Crystal & System & Functional & Remark & Harmonic frequency [cm^-1] \\
\hline
α-cristobalite SiO2(101) with 4.9 single silanols per nm² & band of the antisymmetric C-H stretch of CH3 bonded to two Al (the higher in wavenumber of 2 such; one mode per cell) at the reacting site after the step O-SiMe3* + Al2Me6 → O-Al2Me5* + SiMe4 (earlier: SiMe3(NMe2) binds at O-H and loses NMe2 as HNMe2), 1.6 nm² cell & GGA-PBEsol & such values missed their lab check in r2SCAN+rVV10; the product may have lower forms & 3076 \\